Calculated properties

CoNi2Zn in R-3m, (11-20) surface, 5.0 Å film; HSE06 (remark: doubtful: the run may have ended in a false, metastable or unconverged electronic or spin state); work function φ 4.2 eV
Ba1 Ca1 Zn1, thin (110)-oriented layer, thickness ≈ 11 Å; r²SCAN; work function φ 2.6 eV
Al1 Ti2 in P-62m, (10-10)-oriented surface, d_slab = 17.3 Å; HSE06; work function φ 3.5 eV
La5FeAg2 in Pbam, (100) surface, 9.1 Å film; LDA; work function φ 3.0 eV
Sc6 Si1 Te5 in C2/m, (010)-oriented surface, d_slab = 18.3 Å; r²SCAN; work function φ 3.3 eV
La2Ni3Si2, (001) film, about 12 Å thick (on the ordered crystal's own axes), with Pd for the outermost Ni; PBEsol; work function φ 3.9 eV
In3 Ti1 in I4/mmm, (100)-oriented surface, d_slab = 6.2 Å; HSE06; work function φ 4.1 eV
CaC12 in P6/mmm, sheet, 1 layer; vdW-DF-C09; work function φ 3.8 eV
Au5 Sn4 in I4/m, (001)-oriented surface, d_slab = 8.1 Å; PBEsol; work function φ 4.5 eV
Ti1 V1 in P4/nmm, (001)-oriented surface, d_slab = 12.9 Å; r2SCAN+D3(BJ); work function φ 3.4 eV
Co1 Si1 Sr1 in P4/nmm, (100)-oriented surface, d_slab = 3.9 Å; HSE06; work function φ 3.9 eV
VCo3Ga2 in P4/mmm, (101) surface, 10.4 Å film; HSE03; work function φ 3.9 eV
Al1 Au1 Ti1 in P6_3/mmc, (11-20)-oriented surface, d_slab = 4.4 Å; HSE06; work function φ 4.7 eV
Cu1 Pt1 Sc1 in I4mm, (100)-oriented surface, d_slab = 8.4 Å; WC; work function φ 3.3 eV
C1 In1 Ti1 V1 in P6_3mc, (11-20)-oriented surface, d_slab = 4.6 Å; r2SCAN+rVV10; work function φ 3.9 eV
C1 N2 Ti3 in P4/nmm, (100)-oriented surface, d_slab = 7.5 Å; r²SCAN; work function φ 3.2 eV
Ag1 Ti1 Zr1 in I4mm, (110)-oriented surface, d_slab = 8.7 Å; LDA; work function φ 4.0 eV
Hf4IrAu in P4/mmm, (110) surface, 9.1 Å film; r²SCAN; work function φ 4.0 eV
In2 Mg1 Sc3, thin (110)-oriented layer, thickness ~8 Å, Al replacing the outermost In atoms; r²SCAN; work function φ 3.9 eV
Fe6 Ni2 Pt1 in C2/m, (100)-oriented surface, d_slab = 10.5 Å; PBEsol; work function φ 4.0 eV
Au6 Mg2 Pd1 in C2/m, (010)-oriented surface, d_slab = 5.9 Å; PBEsol; work function φ 4.7 eV
orthorhombic perovskite SrNbO3, (001)-oriented surface, d_slab = 5.7 Å; r2SCAN+D3(BJ)-ATM; work function φ 2.5 eV
Ag2 Pd1 Y3 in P4/mmm, (110)-oriented surface, d_slab = 7.5 Å; optB86b-vdW; work function φ 3.4 eV
ZrTiMoPd in F-43m, (110) surface, 9.1 Å film; PBEsol; work function φ 4.4 eV